Calculated properties

The carbon–magnesium complex (C_N–Mg_Al) in aluminum nitride (in its lowest form at each charge) was studied in DD-r2SCAN (remark: the pair may not be bound; not checked against measurements), where its lowest of the three principal elastic dipole components, charge -2, Fermi level pinned to the VBM (positive = lattice dilation) equals -3.9 eV, its intermediate principal component of the defect elastic dipole in charge state -2, Fermi energy at the valence-band maximum, positive for a defect that expands the host equals 23.6 eV and its elastic dipole tensor, max. principal value (q = -2, EF at VBM, > 0 for expansion) equals 23.6 eV. Within HSE06, the zinc–zinc complex (Zn_Ga–Zn_Ga) in monoclinic gallium(III) oxide (in its lowest form at each charge) (remark: the pair may not be bound; not checked against measurements) is found to have a lowest of the three principal elastic dipole components, charge -2, Fermi level pinned to the VBM (positive = lattice dilation) of 6.2 eV, an intermediate principal component of the defect elastic dipole in charge state -2, Fermi energy at the valence-band maximum, positive for a defect that expands the host of 7.0 eV and an elastic dipole tensor, max. principal value (q = -2, EF at VBM, > 0 for expansion) of 9.0 eV. Within r²SCAN, B on C's site next to S on C's site in 4H-SiC in P63mc (in its lowest form at each charge) (remark: not checked against measurements) is found to have a lowest of the three principal elastic dipole components, charge +1, Fermi level pinned to the VBM (positive = lattice dilation) of 16.7 eV, an intermediate principal component of the defect elastic dipole in charge state +1, Fermi energy at the valence-band maximum, positive for a defect that expands the host of 22.5 eV and an elastic dipole tensor, max. principal value (q = +1, EF at VBM, > 0 for expansion) of 22.6 eV. The zinc–cobalt complex (Zn_Si–Co_i) in silicon (in its lowest form at each charge) was studied in r²SCAN, where its lowest of the three principal elastic dipole components, charge -1, Fermi level pinned to the VBM (positive = lattice dilation) equals 0.3 eV, its intermediate principal component of the defect elastic dipole in charge state -1, Fermi energy at the valence-band maximum, positive for a defect that expands the host equals 0.3 eV and its elastic dipole tensor, max. principal value (q = -1, EF at VBM, > 0 for expansion) equals 3.3 eV.